Calculated properties

Crystal, Symmetry, Functional, Electron effective mass [m_e]
NaBiSSe, Pmn21, DFT-PBE, 0.32